First-principles data

With HSE06, we obtain for Zn on In's site in InGaZnO4 (space group P2/m) (Ga and Zn ordered in rows, charge 0, spin 1/2, on the In site with 6 O at a mean 2.19 Å, about C2h symmetry, nucleus: Ga with 5 O at 1.87 to 2.17 Å, 3.89 Å from the atom with the most spin, mean of 2 alike) a ⁶⁹Ga quadrupole coupling constant of 8.37 MHz, an electric field gradient asymmetry parameter of 0.51 and a spin-up minus spin-down electron count in the atom's Voronoi cell of 0.000 electrons.

Calculations on the (Fe(Ga) + V(Ga)) complex in wurtzite GaN (space group P6_3mc) (charge -3, spin 5/2, about C1 symmetry, nucleus: Ga with 4 N at 1.85 to 1.99 Å, 3.14 Å from the atom with the most spin) with HSE06 yield a ⁶⁹Ga quadrupole coupling constant of -26.9 MHz, an electric field gradient asymmetry parameter of 0.29, a spin-up minus spin-down electron count in the atom's Voronoi cell of 0.021 electrons, an integrated s spin density inside the atomic PAW sphere of 0.005 electrons, a PAW-sphere p spin population of the atom of 0.010 electrons and an atomic d spin population ρd (PAW sphere) of 0.009 electrons.